Relaxed structures from a DFT study of interstitial H in amorphous In-Sn-Zn oxide (In:Sn:Zn = 1:1:1)

They can include metastable forms and reference structures, such as a clean host or a free molecule. Learned potentials proposed many of the starting structures, and made any amorphous part.

A periodic cell (HIn20O90Sn20Zn20, charge +1), relaxed in r2SCAN:
151
Lattice="12.3574 0 0 0 12.3574 0 0 0 12.3574" pbc="T T T"
O 11.695 1.063 0.147
O 0.129 7.627 0.066
In 10.309 7.732 0.113
Zn 6.509 9.173 0.087
O 11.781 4.095 0.289
O 10.729 9.827 0.302
In 0.865 5.719 0.581
O 1.871 10.005 0.711
O 8.333 8.809 0.854
Sn 9.207 10.851 1.135
O 4.269 0.196 1.152
O 7.091 2.084 1.153
O 2.502 7.093 1.332
Zn 12.325 9.761 1.349
O 7.111 11.108 1.338
O 6.727 6.467 1.444
Zn 6.137 0.494 1.484
Sn 4.614 6.78 1.469
O 4.99 8.836 1.457
O 1.222 2.006 1.599
In 3.695 10.539 1.643
O 4.495 4.624 1.654
Zn 6.53 4.239 1.777
O 9.704 0.331 1.974
Sn 11.724 1.037 2.188
O 10.563 2.725 2.23
In 10.524 4.836 2.205
O 9.953 7.1 2.206
Zn 2.822 1.166 2.258
O 12.165 11.466 2.381
Sn 8.658 2.021 2.476
O 8.323 4.069 2.532
O 0.119 5.739 2.471
Sn 8.019 7.571 2.503
O 0.09 8.701 3.031
O 2.577 11.726 3.056
O 9.098 10.331 3.157
Zn 3.708 4.16 3.345
O 7.147 0.554 3.427
In 1.554 7.121 3.411
O 5.056 10.772 3.425
Sn 7.09 10.829 3.374
O 4.722 6.767 3.462
O 6.952 8.825 3.618
Zn 11.095 7.351 3.824
In 1.01 10.522 3.812
O 3.219 2.241 3.906
In 4.872 8.706 4.025
O 2.672 8.974 3.993
O 12.102 1.407 4.126
O 5.583 3.937 4.111
O 7.919 6.325 4.093
O 10.461 5.286 4.321
O 2.485 5.357 4.251
O 8.98 2.294 4.517
Zn 8.731 4.301 4.516
Zn 3.832 11.888 4.522
Zn 5.994 5.728 4.598
In 1.392 2.076 5.101
In 9.815 10.395 5.12
O 0.31 6.994 5.27
Zn 10.677 1.654 5.433
O 9.875 8.266 5.378
O 11.922 10.391 5.367
O 7.449 10.918 5.417
In 7.726 0.836 5.465
In 4.842 2.71 5.614
Zn 11.81 5.208 5.655
O 2.084 11.808 5.733
Zn 2.737 9.039 5.949
O 9.639 12.337 5.861
O 4.986 0.057 5.962
Sn 8.41 6.919 5.995
O 6.384 7.093 5.981
O 4.752 9.457 6.027
O 0.931 3.94 6.087
O 8.225 4.933 6.297
Sn 2.497 5.395 6.253
O 3.457 7.2 6.277
Zn 12.01 8.463 6.352
O 2.932 2.071 6.527
O 6.665 2.213 6.555
O 0.027 1.175 6.756
O 4.214 4.428 6.769
Sn 6.069 10.778 6.914
Sn 0.443 11.474 6.942
O 1.331 9.487 7.108
O 10.066 2.373 7.348
H 2.732 2.666 7.273
In 3.342 0.148 7.436
Sn 5.09 7.744 7.359
O 11.11 4.995 7.488
Zn 9.995 0.239 7.768
O 9.002 7.204 7.902
O 11.126 10.962 7.89
In 12.03 3.022 7.965
In 8.647 3.813 7.95
O 1.684 6.079 7.981
O 6.537 9.089 8.016
O 7.272 12.021 7.994
O 11.814 8.053 8.313
O 4.688 11.191 8.343
In 6.244 1.469 8.516
Zn 5.213 4.568 8.526
O 1.63 11.979 8.53
O 4.239 1.569 8.636
In 1.644 8.14 8.705
O 3.767 8.609 8.701
O 5.635 6.45 8.766
O 1.513 3.274 8.889
Sn 10.717 6.419 8.871
O 6.853 3.419 9.088
O 9.22 0.673 9.425
In 7.974 8.25 9.413
O 8.952 10.076 9.509
O 9.36 4.962 9.587
In 11.053 9.762 9.674
Zn 3.133 2.488 9.819
O 3.701 4.471 9.809
Sn 1.716 5.08 9.752
Sn 4.49 10.073 9.947
Sn 7.825 11.602 10.062
O 11.995 5.391 10.171
O 11.58 2.566 10.31
O 10.103 7.827 10.344
O 1.085 9.597 10.329
Zn 5.021 7.156 10.444
O 6.585 0.749 10.51
O 1.991 6.952 10.472
Sn 1.341 11.675 10.472
O 11.704 11.717 10.477
O 6.321 10.314 10.77
O 3.325 11.435 10.851
Sn 10.37 0.929 11.029
O 1.903 1.24 11.078
Sn 10.432 4.219 11.124
O 6.924 7.593 11.057
O 4.684 2.37 11.382
In 7.084 2.585 11.363
O 3.955 8.785 11.355
O 9.22 2.619 11.539
Zn 4.06 0.654 11.622
O 1.909 4.22 11.771
O 8.986 11.912 11.762
In 4.304 4.278 11.903
O 4.348 6.303 11.941
Sn 2.011 8.376 11.914
O 6.531 4.42 12.04
Zn 7.604 6.003 11.969
Sn 0.679 2.53 12.055
O 9.565 5.646 12.35

A periodic cell (HIn20O90Sn20Zn20, charge +1), relaxed in HSE06:
151
Lattice="12.3574 0 0 0 12.3574 0 0 0 12.3574" pbc="T T T"
O 0.131 7.617 0.057
In 10.317 7.737 0.121
Zn 6.522 9.172 0.079
O 11.681 1.069 0.15
O 11.781 4.099 0.289
O 10.713 9.823 0.354
In 0.866 5.72 0.567
O 1.882 9.989 0.72
O 8.333 8.8 0.87
O 7.108 2.062 1.147
Sn 9.197 10.859 1.145
O 4.261 0.184 1.174
O 2.505 7.088 1.315
O 7.12 11.098 1.35
O 6.73 6.465 1.438
O 4.98 8.835 1.434
Zn 12.333 9.808 1.357
Zn 6.135 0.482 1.496
Sn 4.612 6.789 1.454
O 1.209 1.989 1.577
O 4.497 4.638 1.642
In 3.692 10.529 1.65
Zn 6.539 4.257 1.755
O 9.705 0.334 1.976
Sn 11.72 1.05 2.184
O 10.55 2.724 2.209
In 10.554 4.827 2.219
O 9.947 7.088 2.208
Zn 2.798 1.154 2.292
O 12.185 11.498 2.412
Sn 8.659 2.019 2.472
O 8.315 4.053 2.537
O 0.138 5.742 2.453
Sn 8.017 7.557 2.499
O 0.102 8.718 3.026
O 2.581 11.702 3.069
O 9.092 10.352 3.168
Zn 3.698 4.2 3.341
O 7.14 0.531 3.422
O 4.732 6.778 3.44
In 1.541 7.131 3.403
O 5.061 10.743 3.416
Sn 7.089 10.813 3.378
O 6.95 8.815 3.598
Zn 11.084 7.37 3.822
In 1.01 10.514 3.827
O 3.182 2.286 3.896
In 4.874 8.698 4.029
O 2.673 8.96 4.009
O 12.103 1.469 4.109
O 5.549 3.959 4.133
O 7.927 6.336 4.103
O 10.477 5.25 4.307
O 2.481 5.399 4.277
O 8.972 2.272 4.504
Zn 8.743 4.296 4.513
Zn 3.83 11.816 4.542
Zn 6.003 5.747 4.587
In 1.379 2.134 5.088
In 9.811 10.398 5.118
O 0.261 7.023 5.243
In 7.718 0.821 5.442
Zn 10.674 1.637 5.427
O 9.839 8.278 5.385
O 11.914 10.397 5.373
O 7.436 10.917 5.417
In 4.82 2.723 5.605
Zn 11.809 5.237 5.667
O 2.095 11.735 5.75
O 9.623 12.33 5.87
Sn 8.407 6.921 6.008
O 6.396 7.082 6.001
Zn 2.748 9.03 5.966
O 4.77 9.438 6.027
O 4.973 12.352 5.975
O 0.943 3.961 6.097
O 8.263 4.939 6.301
Sn 2.511 5.401 6.272
O 3.474 7.191 6.303
Zn 12.012 8.472 6.373
O 2.928 2.033 6.496
O 6.615 2.158 6.515
O 0.033 1.167 6.738
O 4.18 4.396 6.788
Sn 6.067 10.774 6.924
Sn 0.454 11.47 6.936
O 1.328 9.467 7.121
H 2.759 2.631 7.241
In 3.351 0.129 7.434
O 10.089 2.393 7.359
Sn 5.102 7.754 7.366
O 11.128 5.013 7.504
Zn 10.025 0.248 7.767
In 12.043 3.037 7.95
O 9.008 7.199 7.911
O 11.155 10.97 7.899
In 8.677 3.834 7.958
O 1.692 6.084 7.988
O 6.553 9.087 8.003
O 7.253 12.015 8.012
O 11.816 8.051 8.331
O 4.68 11.17 8.346
In 6.242 1.474 8.502
Zn 5.214 4.574 8.528
O 1.631 11.981 8.518
O 4.239 1.571 8.606
In 1.656 8.14 8.72
O 3.783 8.614 8.713
O 5.622 6.454 8.758
O 1.495 3.285 8.902
Sn 10.725 6.426 8.889
O 6.87 3.417 9.037
O 9.249 0.648 9.43
In 7.987 8.263 9.404
O 8.951 10.082 9.516
O 9.384 4.961 9.59
In 11.049 9.765 9.66
Zn 3.145 2.501 9.8
O 3.691 4.481 9.813
Sn 1.713 5.084 9.756
Sn 4.481 10.088 9.963
Sn 7.829 11.611 10.057
O 11.997 5.393 10.174
O 11.584 2.566 10.335
O 1.093 9.597 10.331
Zn 5.013 7.174 10.434
O 10.116 7.843 10.351
Sn 1.333 11.67 10.446
O 6.623 0.78 10.484
O 1.988 6.951 10.477
O 11.708 11.7 10.498
O 6.313 10.335 10.765
O 3.302 11.44 10.843
Sn 10.37 0.925 11.035
O 6.934 7.602 11.033
O 1.879 1.226 11.079
Sn 10.44 4.222 11.131
O 3.934 8.79 11.345
O 4.646 2.368 11.375
In 7.102 2.574 11.372
O 9.227 2.623 11.513
Zn 3.952 0.68 11.679
O 1.891 4.217 11.765
O 8.989 11.908 11.763
In 4.312 4.278 11.897
O 4.383 6.296 11.937
Sn 2.004 8.376 11.915
Sn 0.664 2.528 12.045
O 6.538 4.403 12.023
Zn 7.602 6.006 11.953
O 9.57 5.658 12.33

A periodic cell (HIn20O90Sn20Zn20, charge -1), relaxed in r2SCAN:
151
Lattice="12.3574 0 0 0 12.3574 0 0 0 12.3574" pbc="T T T"
O 11.645 1.055 0.144
O 0.085 7.572 0.094
In 10.301 7.734 0.099
Zn 6.494 9.207 0.088
O 11.762 4.074 0.272
O 10.754 9.822 0.355
In 0.859 5.676 0.606
O 8.324 8.825 0.811
O 1.784 9.994 0.773
O 4.174 0.221 1.012
Zn 6.011 0.501 1.15
Sn 9.206 10.861 1.11
O 7.133 2.008 1.179
O 2.474 7.083 1.311
O 7.126 11.15 1.313
O 6.706 6.497 1.42
Sn 4.591 6.795 1.388
O 1.179 2.003 1.537
O 4.964 8.872 1.453
Zn 12.284 9.78 1.504
In 3.662 10.636 1.532
O 4.46 4.676 1.568
Zn 6.484 4.226 1.784
O 9.755 0.305 1.966
Sn 11.755 1.053 2.196
Zn 2.849 1.234 2.17
In 10.481 4.819 2.172
O 9.911 7.09 2.154
O 10.545 2.713 2.269
Sn 8.649 1.956 2.53
O 8.302 4.037 2.522
O 0.081 5.73 2.483
Sn 7.995 7.602 2.472
O 12.226 11.487 2.488
O 0.049 8.665 3.144
O 9.135 10.273 3.124
O 2.685 11.808 3.091
Zn 3.617 4.236 3.233
O 4.685 6.846 3.392
In 1.538 7.14 3.418
O 5.129 10.825 3.353
Sn 7.145 10.859 3.355
O 7.365 0.515 3.505
O 6.945 8.846 3.591
O 2.928 2.479 3.734
Zn 11.023 7.358 3.77
In 4.835 8.804 3.906
In 1.132 10.636 3.921
H 5.077 1.329 4.019
O 5.538 4.058 4.021
O 2.644 8.994 4.006
O 12.118 1.422 4.147
O 7.92 6.341 4.053
O 2.502 5.438 4.23
O 10.442 5.371 4.301
Zn 4.206 12.278 4.274
Zn 8.697 4.316 4.481
Zn 5.962 5.822 4.5
O 8.98 2.335 4.572
In 9.821 10.373 5.115
In 1.434 2.012 5.173
O 9.901 8.22 5.349
Zn 10.676 1.662 5.402
In 4.78 2.667 5.377
O 0.541 6.872 5.444
O 11.922 10.294 5.403
O 7.511 10.848 5.42
In 7.736 0.824 5.545
Zn 11.781 5.183 5.617
O 1.949 11.772 5.706
O 9.665 12.332 5.854
Sn 8.425 6.898 5.971
O 6.407 7.038 5.964
Zn 2.785 9.02 5.952
O 4.787 9.351 6.001
O 0.891 3.911 6.086
O 5.021 12.19 6.058
Sn 2.351 5.466 6.221
O 8.239 4.921 6.275
Zn 12.091 8.415 6.334
O 3.448 7.171 6.363
O 3.073 1.899 6.46
O 6.561 2.193 6.532
O 12.306 1.145 6.821
O 4.039 4.33 6.832
Sn 6.088 10.696 6.907
Sn 0.412 11.435 6.968
O 1.403 9.445 7.153
O 10.02 2.39 7.343
Sn 5.132 7.709 7.336
In 3.347 0.041 7.395
O 11.079 5.009 7.452
Zn 10.072 0.281 7.746
In 11.975 3.045 7.931
In 8.602 3.809 7.943
O 9.017 7.199 7.88
O 11.09 10.925 7.886
O 1.655 6.054 8.043
O 6.607 9.032 7.958
O 7.235 12.012 7.978
Zn 3.142 2.968 8.191
O 11.82 8.043 8.307
O 4.644 11.04 8.344
In 6.141 1.455 8.473
Zn 5.3 4.617 8.482
O 1.621 11.914 8.524
O 5.802 6.438 8.723
In 1.678 8.096 8.732
O 4.121 1.427 8.907
O 1.392 3.301 8.916
Sn 10.719 6.411 8.853
O 3.893 8.429 8.873
O 6.81 3.402 9.045
O 9.242 0.64 9.391
In 7.96 8.201 9.403
O 8.925 10.039 9.516
O 9.339 4.96 9.565
O 3.713 4.47 9.697
In 11.032 9.738 9.652
Sn 1.713 5.055 9.809
Sn 4.445 10.08 10.032
Sn 7.817 11.596 10.008
O 11.961 5.378 10.169
O 11.541 2.557 10.296
Zn 4.974 7.162 10.348
O 10.092 7.811 10.335
O 1.05 9.563 10.339
O 6.613 0.763 10.439
O 1.953 6.938 10.522
Sn 1.305 11.647 10.476
O 11.664 11.679 10.467
O 6.305 10.323 10.771
O 3.291 11.48 10.837
Zn 3.84 1.014 10.942
Sn 10.349 0.912 11.016
O 6.876 7.61 11.047
O 1.8 1.161 11.079
Sn 10.407 4.212 11.108
In 7.069 2.563 11.406
O 9.199 2.61 11.508
O 3.853 8.862 11.472
O 4.897 2.314 11.745
O 8.968 11.896 11.729
O 1.908 4.209 11.768
In 4.313 4.232 11.783
O 4.349 6.285 11.85
Sn 0.657 2.498 11.994
O 6.567 4.434 12.044
Zn 7.581 6.028 11.957
Sn 1.926 8.383 11.953
O 9.549 5.637 12.334

A periodic cell (HIn20O90Sn20Zn20, charge -1), relaxed in HSE06:
151
Lattice="12.3574 0 0 0 12.3574 0 0 0 12.3574" pbc="T T T"
O 11.636 1.071 0.144
O 0.106 7.559 0.052
In 10.328 7.74 0.136
Zn 6.524 9.203 0.093
O 11.781 4.072 0.269
O 10.741 9.828 0.375
In 0.868 5.677 0.582
O 1.823 10.004 0.71
O 8.347 8.799 0.844
O 4.179 0.21 1.037
O 7.16 1.963 1.143
Sn 9.208 10.872 1.123
Zn 6.017 0.477 1.184
O 2.484 7.088 1.289
O 7.136 11.117 1.31
O 6.718 6.5 1.428
Sn 4.594 6.799 1.389
O 4.947 8.867 1.424
Zn 12.322 9.887 1.442
O 1.172 2.003 1.516
In 3.662 10.633 1.54
O 4.465 4.684 1.586
Zn 6.493 4.272 1.746
O 9.752 0.314 1.969
Sn 11.745 1.091 2.189
Zn 2.827 1.224 2.189
O 10.512 2.725 2.224
In 10.532 4.822 2.219
O 9.945 7.099 2.215
Sn 8.635 1.956 2.517
O 8.245 4.002 2.55
O 0.121 5.739 2.456
Sn 8.016 7.579 2.492
O 12.252 11.552 2.484
O 0.104 8.762 3.063
O 9.122 10.307 3.133
O 2.668 11.771 3.084
Zn 3.598 4.285 3.274
O 5.126 10.791 3.343
Sn 7.133 10.839 3.346
O 4.696 6.841 3.383
In 1.512 7.176 3.401
O 7.335 0.497 3.474
O 6.943 8.834 3.568
O 2.896 2.506 3.732
Zn 11.065 7.417 3.83
In 4.838 8.786 3.914
In 1.107 10.609 3.911
H 5.024 1.293 3.986
O 2.659 8.97 4.023
O 12.104 1.506 4.129
O 5.447 4.07 4.113
O 7.915 6.339 4.078
O 10.441 5.236 4.298
O 2.456 5.5 4.299
Zn 4.169 12.209 4.288
Zn 8.701 4.285 4.499
Zn 5.966 5.819 4.519
O 8.968 2.292 4.553
In 9.786 10.387 5.115
In 1.417 2.059 5.164
O 0.211 7.018 5.239
Zn 10.665 1.648 5.402
In 4.765 2.586 5.36
O 9.8 8.259 5.36
O 11.881 10.334 5.398
O 7.483 10.858 5.411
In 7.725 0.805 5.504
Zn 11.795 5.218 5.63
O 1.954 11.714 5.704
O 9.639 12.327 5.874
Sn 8.406 6.897 5.995
O 6.406 7.028 6
Zn 2.794 9.007 5.963
O 4.8 9.334 6.003
O 0.922 3.946 6.101
O 4.995 12.152 6.055
O 8.25 4.925 6.296
Sn 2.472 5.381 6.279
O 3.047 1.877 6.448
O 3.463 7.141 6.379
Zn 12.031 8.476 6.378
O 6.528 2.12 6.502
O 12.309 1.145 6.803
O 4.068 4.27 6.884
Sn 6.085 10.694 6.915
Sn 0.417 11.441 6.952
O 1.377 9.418 7.134
In 3.346 0.029 7.386
O 10.039 2.407 7.361
Sn 5.13 7.721 7.353
O 11.089 5.025 7.475
Zn 10.089 0.278 7.75
In 11.979 3.06 7.924
O 9.016 7.185 7.904
O 11.128 10.93 7.908
In 8.647 3.838 7.963
O 1.653 6.053 8.009
O 6.608 9.034 7.965
O 7.23 11.989 7.997
Zn 3.141 2.929 8.22
O 11.815 8.043 8.334
O 4.651 11.047 8.341
In 6.166 1.449 8.463
Zn 5.322 4.616 8.527
O 1.625 11.904 8.507
O 5.75 6.454 8.746
In 1.679 8.101 8.724
O 3.866 8.483 8.824
O 4.147 1.407 8.886
O 1.384 3.315 8.902
Sn 10.724 6.419 8.883
O 6.84 3.395 8.999
O 9.268 0.614 9.401
In 7.978 8.221 9.406
O 8.935 10.046 9.525
O 9.366 4.965 9.591
O 3.702 4.455 9.708
In 11.037 9.744 9.667
Sn 1.715 5.059 9.795
Sn 4.455 10.086 10.018
Sn 7.826 11.598 10.013
O 11.975 5.378 10.169
O 11.551 2.559 10.312
O 1.072 9.56 10.328
O 6.646 0.78 10.421
Zn 4.976 7.193 10.38
O 10.11 7.824 10.36
O 1.973 6.934 10.493
Sn 1.316 11.637 10.453
O 11.685 11.664 10.497
O 6.307 10.332 10.765
O 3.295 11.472 10.819
Zn 3.838 1.016 10.928
Sn 10.353 0.914 11.022
O 6.904 7.617 11.039
O 1.791 1.148 11.069
Sn 10.422 4.214 11.132
In 7.076 2.554 11.419
O 3.869 8.82 11.41
O 9.207 2.616 11.476
O 4.897 2.324 11.721
O 8.978 11.894 11.734
O 1.901 4.207 11.751
In 4.308 4.229 11.795
O 4.377 6.266 11.867
Sn 1.945 8.373 11.933
Sn 0.657 2.493 11.98
O 6.58 4.431 12.026
Zn 7.6 6.032 11.958
O 9.575 5.65 12.354

A periodic cell (HIn20O90Sn20Zn20, charge -1), relaxed in r2SCAN:
151
Lattice="12.3574 0 0 0 12.3574 0 0 0 12.3574" pbc="T T T"
O 0.129 7.577 0.075
In 10.331 7.74 0.102
Zn 6.503 9.226 0.113
O 11.671 1.058 0.192
O 11.779 4.088 0.304
O 10.765 9.822 0.372
In 0.867 5.686 0.653
O 1.851 9.981 0.715
O 8.338 8.822 0.816
O 4.158 0.157 1.004
Zn 5.996 0.493 1.119
Sn 9.21 10.855 1.137
O 7.115 2.006 1.162
O 2.495 7.076 1.342
O 7.103 11.138 1.318
O 6.715 6.485 1.415
Sn 4.603 6.736 1.437
O 4.941 8.826 1.431
Zn 12.344 9.807 1.443
O 1.22 2.014 1.61
O 4.508 4.6 1.633
In 3.683 10.586 1.62
Zn 6.517 4.214 1.706
O 9.723 0.307 2.016
Zn 2.857 1.133 2.215
Sn 11.722 1.091 2.239
O 10.478 2.722 2.207
In 10.473 4.816 2.17
O 9.921 7.085 2.156
Sn 8.6 1.956 2.537
O 8.265 4.046 2.522
O 0.07 5.78 2.521
Sn 8.004 7.588 2.472
O 12.223 11.524 2.452
O 0.096 8.684 3.11
O 9.107 10.281 3.13
O 2.676 11.723 3.141
Zn 3.695 4.115 3.313
O 4.721 6.775 3.432
In 1.594 7.142 3.449
O 5.099 10.786 3.41
Sn 7.115 10.865 3.364
O 7.231 0.538 3.513
O 6.931 8.836 3.543
Zn 11.066 7.343 3.746
O 3.218 2.24 3.877
In 4.858 8.73 3.939
In 1.019 10.598 3.919
O 2.678 8.991 4.042
O 12.038 1.661 4.145
O 7.898 6.339 4.066
O 5.541 3.958 4.182
O 2.527 5.358 4.219
O 10.438 5.335 4.289
Zn 8.684 4.318 4.484
O 8.896 2.343 4.559
Zn 5.988 5.754 4.564
Zn 3.962 11.853 4.619
In 9.751 10.375 5.149
In 1.442 1.925 5.18
O 9.909 8.177 5.335
Zn 10.6 1.71 5.426
O 0.565 6.842 5.423
O 11.809 10.238 5.398
O 7.582 10.714 5.409
O 1.458 12.085 5.446
In 7.63 0.868 5.563
In 4.762 2.71 5.613
Zn 11.809 5.124 5.568
O 9.583 0.023 5.838
O 5.391 0.065 5.886
Sn 8.441 6.894 5.981
O 6.416 6.978 6.047
Zn 2.881 9.19 6.015
O 4.961 9.359 5.986
O 0.929 3.869 6.07
H 3.329 11.029 6.147
Sn 2.34 5.493 6.213
O 8.269 4.931 6.286
O 3.455 7.223 6.306
Zn 12.06 8.394 6.301
O 3.059 1.829 6.55
O 6.617 2.35 6.663
O 12.098 1.156 6.947
O 3.987 4.335 6.92
Sn 6.207 10.733 6.898
Sn 0.299 11.462 6.938
O 1.318 9.502 7.059
Sn 5.114 7.744 7.348
O 9.923 2.469 7.353
O 11.159 5.06 7.43
In 3.361 0.007 7.491
Zn 10.056 0.36 7.731
In 11.913 3.076 7.936
O 9.002 7.209 7.903
O 11.012 10.925 7.887
O 7.364 12.066 7.944
In 8.46 3.792 7.962
O 1.685 6.081 8.039
O 6.574 9.063 8.057
Zn 3.08 2.944 8.277
O 11.816 8.044 8.294
O 4.891 11.251 8.37
In 6.129 1.424 8.517
O 1.573 11.915 8.477
Zn 5.232 4.638 8.583
O 3.761 8.724 8.616
In 1.655 8.148 8.669
Sn 10.713 6.408 8.844
O 5.617 6.495 8.809
O 1.332 3.328 8.934
O 4.109 1.433 8.963
O 6.734 3.414 9.154
O 9.282 0.659 9.43
In 7.98 8.221 9.44
O 9.36 4.931 9.547
In 11.047 9.74 9.643
O 8.946 10.042 9.554
O 3.664 4.413 9.757
Sn 1.69 5.079 9.815
Sn 4.527 10.091 9.939
Sn 7.866 11.613 10.023
O 11.961 5.401 10.186
O 10.106 7.808 10.342
O 1.054 9.561 10.322
O 11.566 2.558 10.353
Sn 1.313 11.638 10.448
O 6.63 0.749 10.459
O 2 6.965 10.464
Zn 5.014 7.176 10.5
O 11.679 11.68 10.486
O 3.311 11.446 10.727
O 6.344 10.326 10.783
Zn 3.852 0.962 11.019
Sn 10.377 0.922 11.055
O 1.817 1.131 11.128
Sn 10.427 4.209 11.116
O 6.913 7.594 11.078
O 3.941 8.768 11.31
In 7.08 2.576 11.389
O 9.207 2.619 11.528
O 4.912 2.275 11.794
O 1.908 4.215 11.803
In 4.276 4.176 11.827
O 8.988 11.907 11.765
O 4.3 6.223 11.917
Sn 1.986 8.363 11.912
Sn 0.685 2.495 12.046
O 6.551 4.445 12.015
Zn 7.619 6.011 11.967
O 9.568 5.636 12.338

A periodic cell (HIn20O90Sn20Zn20, charge -1), relaxed in HSE06:
151
Lattice="12.3574 0 0 0 12.3574 0 0 0 12.3574" pbc="T T T"
O 0.13 7.583 0.073
In 10.332 7.744 0.105
Zn 6.516 9.228 0.103
O 11.654 1.062 0.2
O 11.771 4.095 0.312
O 10.751 9.816 0.417
In 0.861 5.697 0.632
O 1.865 9.959 0.733
O 8.339 8.809 0.826
O 4.176 0.142 1.041
Zn 6.015 0.466 1.183
O 7.133 1.984 1.166
Sn 9.208 10.861 1.151
O 2.496 7.069 1.324
O 7.125 11.119 1.339
O 6.712 6.48 1.406
Sn 4.599 6.75 1.424
O 4.933 8.825 1.405
Zn 12.352 9.819 1.454
O 1.206 1.993 1.601
O 4.51 4.62 1.624
In 3.682 10.579 1.63
Zn 6.533 4.25 1.689
O 9.727 0.309 2.023
O 9.912 7.069 2.148
Zn 2.854 1.118 2.221
Sn 11.72 1.089 2.242
O 10.479 2.717 2.215
In 10.504 4.806 2.181
Sn 8.607 1.956 2.537
O 8.27 4.034 2.521
O 0.085 5.784 2.502
Sn 8 7.567 2.461
O 12.241 11.537 2.466
O 0.102 8.687 3.126
O 9.115 10.296 3.144
O 2.687 11.704 3.158
Zn 3.69 4.144 3.307
O 4.726 6.791 3.412
In 1.586 7.143 3.442
O 5.117 10.759 3.401
Sn 7.13 10.837 3.381
O 7.237 0.508 3.504
O 6.93 8.819 3.515
Zn 11.046 7.36 3.737
O 3.197 2.267 3.863
In 4.864 8.727 3.948
In 1.017 10.604 3.933
O 2.679 8.979 4.045
O 12.035 1.663 4.147
O 7.902 6.346 4.071
O 5.51 3.986 4.205
O 2.523 5.382 4.234
O 10.452 5.323 4.274
O 8.88 2.33 4.549
Zn 8.695 4.319 4.482
Zn 5.987 5.779 4.56
Zn 3.99 11.81 4.624
In 1.454 1.931 5.142
In 9.746 10.376 5.161
O 9.893 8.172 5.339
Zn 10.582 1.681 5.419
O 0.578 6.847 5.435
O 11.8 10.233 5.409
O 7.587 10.654 5.418
O 1.415 12.097 5.444
In 7.601 0.866 5.543
In 4.732 2.745 5.618
Zn 11.809 5.151 5.576
O 5.436 0.011 5.873
O 9.538 0.019 5.855
Sn 8.438 6.9 5.987
Zn 2.87 9.139 6.014
O 4.951 9.353 5.991
O 0.924 3.86 6.062
O 6.427 6.992 6.057
H 3.312 11.055 6.132
Sn 2.328 5.502 6.22
O 8.286 4.945 6.287
O 3.472 7.202 6.32
Zn 12.069 8.398 6.32
O 3.057 1.808 6.522
O 6.562 2.321 6.628
O 3.945 4.325 6.929
Sn 6.212 10.722 6.904
Sn 0.301 11.454 6.943
O 12.031 1.119 6.989
O 1.329 9.502 7.073
O 9.925 2.512 7.36
O 11.173 5.084 7.442
Sn 5.118 7.75 7.353
In 3.369 0.004 7.483
Zn 10.096 0.378 7.734
In 11.916 3.091 7.896
O 9.011 7.206 7.908
O 11.03 10.906 7.892
In 8.488 3.838 7.977
O 1.695 6.087 8.047
O 7.338 12.052 7.974
O 6.579 9.058 8.051
Zn 3.056 2.935 8.265
O 11.829 8.043 8.311
O 4.866 11.222 8.351
In 6.148 1.441 8.506
O 1.579 11.924 8.464
Zn 5.215 4.638 8.59
O 3.77 8.712 8.631
In 1.663 8.149 8.688
O 5.595 6.492 8.797
O 4.125 1.437 8.928
O 1.309 3.343 8.916
Sn 10.727 6.419 8.86
O 6.747 3.426 9.106
O 9.308 0.633 9.435
In 7.994 8.235 9.425
O 9.385 4.945 9.554
In 11.042 9.748 9.641
O 8.943 10.048 9.57
O 3.644 4.404 9.767
Sn 1.684 5.077 9.814
Sn 4.516 10.103 9.941
Sn 7.869 11.621 10.023
O 11.963 5.401 10.19
O 10.125 7.829 10.344
O 1.077 9.572 10.327
O 6.657 0.774 10.438
O 11.571 2.561 10.391
Sn 1.314 11.646 10.426
O 1.988 6.959 10.476
Zn 5.012 7.194 10.489
O 11.69 11.67 10.5
O 3.304 11.461 10.711
O 6.33 10.347 10.775
Zn 3.837 0.989 10.984
O 6.926 7.601 11.046
Sn 10.376 0.922 11.062
O 1.796 1.13 11.127
Sn 10.432 4.21 11.122
O 3.924 8.778 11.295
In 7.078 2.561 11.415
O 9.205 2.623 11.5
O 4.902 2.289 11.778
O 1.883 4.212 11.799
In 4.279 4.186 11.828
O 8.993 11.905 11.77
Zn 7.619 6.013 11.943
O 4.33 6.224 11.911
Sn 1.986 8.366 11.911
Sn 0.667 2.492 12.05
O 6.563 4.434 12.004
O 9.572 5.65 12.315
